DFT results

Compound & Symmetry & Case & Functional & Remark & RPA energy difference ΔE = E(AFM) − E(FM) [meV per magnetic atom] \\
\hline
orthorhombic NaMnO$_{2}$ & - & - & the RPA on the spins' coupling (on r2SCAN+U's orbitals) & - & -73 \\
CuCdF4 & I4/mcm & - & the RPA on the spins' coupling (on r2SCAN+U's orbitals) & too small to rank the orders & 1 \\
FePO$_{4}$-II & - & u: 2.5 & the RPA on the spins' coupling (on r2SCAN+U's orbitals) & - & -11 \\
Li3CrO4 & P212121 & - & the RPA on the spins' coupling (on r2SCAN+U's orbitals) & too small to rank the orders & -2 \\
MgCrVO4 & Imma & - & the RPA on the spins' coupling (on r2SCAN+U's orbitals) & - & -28 \\
tetragonal V$_{2}$SiO$_{5}$ & I4$_{1}$/amd & - & the RPA on the spins' coupling (on r2SCAN+U's orbitals) & - & -125 \\
orthorhombic Bi$_{3}$FeO$_{6}$ & Cmc2$_{1}$ & - & the RPA on the spins' coupling (on r2SCAN+U's orbitals) & too small to rank the orders & -4 \\
tetragonal CaMn$_{2}$F$_{6}$ & P4$_{2}$/mnm & - & the RPA on the spins' coupling (on r2SCAN+U's orbitals) & - & -10 \\